formula & space group & case & method & result \\
\hline
rock-salt PbSe & Fm-3m & interstitial C & HSE06 & distance between C and its nearest neighbor Se in the +4 charge state 2.00 angstrom; distance between C and its nearest neighbor Se in the +2 charge state 1.98 angstrom; distance between C and its nearest neighbor Se in the 0 charge state 1.83 angstrom; distance between C and its nearest neighbor Se in the -2 charge state 1.91 angstrom \\
cubic MgZn3Se4 & P-43m & point defect C_Zn, alloy with an ordered atomic arrangement & DD-RSH-CAM & distance between C and its nearest neighbor Se in the +2 charge state 2.01 angstrom; C displacement from the ideal lattice site, charge state +2 0.04 angstrom; distance between C and its nearest neighbor Se in the +1 charge state 1.94 angstrom; C displacement from the ideal lattice site, charge state +1 0.50 angstrom; distance between C and its nearest neighbor Se in the 0 charge state 2.28 angstrom; C displacement from the ideal lattice site, charge state 0 0.01 angstrom \\